First-principles data

Hf2CTe2 (space group I4/mmm); r²SCAN+rVV10 (remark: doubtful); density of states within about 0.2 eV of the Fermi level: 0.153 states/eV per atom